{"formula": "3C-SiC:B (F-43m, [B] = 1.5×10²¹ cm⁻³, 3.12% of Si sites)", "case": "periodic array of neutral dopants, at the undoped r2SCAN lattice, no spin-orbit coupling", "xc": "DFT (r2SCAN)", "remark": "not checked against measurements", "valence-band shift ΔE_v relative to the undoped crystal, aligned at the host cores [eV]": 0.149, "valence-band-edge spectral weight after doping [%]": 98, "boron character of the valence band edge [%]": 1.4, "E_C(doped) − E_C(undoped) with the host cores aligned [eV]": 0.131, "Bloch character retained by the conduction band edge [%]": 100, "atom-projected weight of B at the conduction band edge E_C [%]": 0.4}
{"formula": "3C-SiC (F-43m) with Al on 3.7% of the Si sites (1.8×10²¹ cm⁻³)", "case": "periodic array of neutral dopants, at the undoped r2SCAN lattice, no spin-orbit coupling", "xc": "HSE06 on r²SCAN geometries", "remark": "not checked against measurements", "valence-band shift ΔE_v relative to the undoped crystal, aligned at the host cores [eV]": 0.197, "valence-band-edge spectral weight after doping [%]": 87, "aluminum character of the valence band edge [%]": 3.3, "E_C(doped) − E_C(undoped) with the host cores aligned [eV]": 0.084, "Bloch character retained by the conduction band edge [%]": 100, "atom-projected weight of Al at the conduction band edge E_C [%]": 1.8}
{"formula": "La-doped β-Ga2O3 (C2/m, 8.33% of Ga sites substituted, 3.2×10²¹ cm⁻³)", "case": "periodic array of neutral dopants, site beside 6 O, at the undoped r2SCAN lattice, no spin-orbit coupling", "xc": "HSE06 on r²SCAN geometries", "remark": "not checked against measurements", "valence-band shift ΔE_v relative to the undoped crystal, aligned at the host cores [eV]": -0.063, "valence-band-edge spectral weight after doping [%]": 63, "lanthanum character of the valence band edge [%]": 1.9, "E_C(doped) − E_C(undoped) with the host cores aligned [eV]": 0.306, "Bloch character retained by the conduction band edge [%]": 82, "atom-projected weight of La at the conduction band edge E_C [%]": 1.0}
{"formula": "InGaZnO4 (space group R3m) doped with 3.1×10²¹ cm⁻³ Y on 25% of the Ga sites", "case": "crystal with Ga and Zn in separate layers, periodic array of neutral dopants, at the undoped r2SCAN lattice, no spin-orbit coupling", "xc": "HSE06 on r²SCAN geometries", "remark": "not checked against measurements", "valence-band shift ΔE_v relative to the undoped crystal, aligned at the host cores [eV]": 0.023, "valence-band-edge spectral weight after doping [%]": 93, "yttrium character of the valence band edge [%]": 0.7, "E_C(doped) − E_C(undoped) with the host cores aligned [eV]": 0.188, "Bloch character retained by the conduction band edge [%]": 89, "atom-projected weight of Y at the conduction band edge E_C [%]": 2.8}
{"formula": "cubic SiC (3C, F-43m) doped with 7.6×10²⁰ cm⁻³ Al (1.56% of the C sites)", "case": "periodic array of neutral dopants, at the undoped r2SCAN lattice, no spin-orbit coupling", "xc": "DFT (r2SCAN)", "remark": "not checked against measurements", "valence-band shift ΔE_v relative to the undoped crystal, aligned at the host cores [eV]": -0.113, "valence-band-edge spectral weight after doping [%]": 85, "aluminum character of the valence band edge [%]": 0.5, "spin splitting at the top of the valence band (E_minority − E_majority) [eV]": 0.010, "E_C(doped) − E_C(undoped) with the host cores aligned [eV]": 0.012, "Bloch character retained by the conduction band edge [%]": 98}
{"formula": "Si-doped Ge (Fd-3m, 2.0×10²⁰ cm⁻³, 0.463 at.% substitutional Si)", "case": "periodic array of neutral dopants, at the undoped r2SCAN lattice, no spin-orbit coupling, conduction band edge taken at L", "xc": "LAK on r²SCAN geometries", "remark": "not checked against measurements", "valence-band shift ΔE_v relative to the undoped crystal, aligned at the host cores [eV]": -0.003, "valence-band-edge spectral weight after doping [%]": 100, "silicon character of the valence band edge [%]": 0.3, "E_C(doped) − E_C(undoped) with the host cores aligned [eV]": 0.001, "Bloch character retained by the conduction band edge [%]": 100, "atom-projected weight of Si at the conduction band edge E_C [%]": 0.4}
{"formula": "As-doped Si3Ge (P-4m2, 2.08% of Ge sites substituted, 2.5×10²⁰ cm⁻³)", "case": "ordered alloy, periodic array of neutral dopants, at the undoped r2SCAN lattice, no spin-orbit coupling", "xc": "TASK on r²SCAN geometries", "remark": "not checked against measurements", "valence-band shift ΔE_v relative to the undoped crystal, aligned at the host cores [eV]": -0.017, "valence-band-edge spectral weight after doping [%]": 99, "arsenic character of the valence band edge [%]": 0.4, "E_C(doped) − E_C(undoped) with the host cores aligned [eV]": -0.067, "Bloch character retained by the conduction band edge [%]": 96, "atom-projected weight of As at the conduction band edge E_C [%]": 2.7}
{"formula": "4H-SiC (space group P6₃mc) with 0.781% of the C atoms replaced by P (3.8×10²⁰ cm⁻³)", "case": "periodic array of neutral dopants, site beside 4 Si (quasi-cubic), at the undoped r2SCAN lattice, site symmetry 3m, no spin-orbit coupling", "xc": "DFT (r2SCAN)", "remark": "not checked against measurements; another form is close in energy, and other methods may prefer it", "valence-band shift ΔE_v relative to the undoped crystal, aligned at the host cores [eV]": -0.004, "valence-band-edge spectral weight after doping [%]": 99, "phosphorus character of the valence band edge [%]": 0.6, "E_C(doped) − E_C(undoped) with the host cores aligned [eV]": -0.043, "Bloch character retained by the conduction band edge [%]": 90, "atom-projected weight of P at the conduction band edge E_C [%]": 1.4}
{"formula": "ZnO:S (P63mc, [S] = 1.2×10²¹ cm⁻³, 2.78% of O sites)", "case": "periodic array of neutral dopants, at the undoped r2SCAN lattice, no spin-orbit coupling", "xc": "TASK on r²SCAN geometries", "remark": "not checked against measurements", "valence-band shift ΔE_v relative to the undoped crystal, aligned at the host cores [eV]": 0.093, "valence-band-edge spectral weight after doping [%]": 84, "sulfur character of the valence band edge [%]": 6.9, "E_C(doped) − E_C(undoped) with the host cores aligned [eV]": 0.095, "Bloch character retained by the conduction band edge [%]": 97, "atom-projected weight of S at the conduction band edge E_C [%]": 1.3}
{"formula": "Tl-doped β-Ga2O3 (C2/m, 8.33% of Ga sites substituted, 3.2×10²¹ cm⁻³)", "case": "periodic array of neutral dopants, site beside 6 O, at the undoped r2SCAN lattice, site symmetry m, no spin-orbit coupling", "xc": "HSE06 on r²SCAN geometries", "remark": "not checked against measurements", "valence-band shift ΔE_v relative to the undoped crystal, aligned at the host cores [eV]": 0.011, "valence-band-edge spectral weight after doping [%]": 70, "thallium character of the valence band edge [%]": 2.9, "E_C(doped) − E_C(undoped) with the host cores aligned [eV]": -0.315, "Bloch character retained by the conduction band edge [%]": 93, "atom-projected weight of Tl at the conduction band edge E_C [%]": 16}
{"formula": "ZnO (P63mc) with Hf on 1.39% of the Zn sites (5.9×10²⁰ cm⁻³)", "case": "periodic array of neutral dopants, at the undoped r2SCAN lattice, no spin-orbit coupling", "xc": "TASK on r²SCAN geometries", "remark": "not checked against measurements", "valence-band shift ΔE_v relative to the undoped crystal, aligned at the host cores [eV]": -0.006, "valence-band-edge spectral weight after doping [%]": 92, "hafnium character of the valence band edge [%]": 0.0, "E_C(doped) − E_C(undoped) with the host cores aligned [eV]": -0.076, "Bloch character retained by the conduction band edge [%]": 99, "atom-projected weight of Hf at the conduction band edge E_C [%]": 0.8}
{"formula": "In-doped β-Ga2O3 (C2/m, 2.5% of Ga sites substituted, 9.5×10²⁰ cm⁻³)", "case": "periodic array of neutral dopants, site beside 6 O, at the undoped r2SCAN lattice, no spin-orbit coupling", "xc": "TASK on r²SCAN geometries", "remark": "not checked against measurements", "valence-band shift ΔE_v relative to the undoped crystal, aligned at the host cores [eV]": -0.008, "valence-band-edge spectral weight after doping [%]": 99, "indium character of the valence band edge [%]": 0.3, "E_C(doped) − E_C(undoped) with the host cores aligned [eV]": 0.006, "Bloch character retained by the conduction band edge [%]": 100, "atom-projected weight of In at the conduction band edge E_C [%]": 1.8}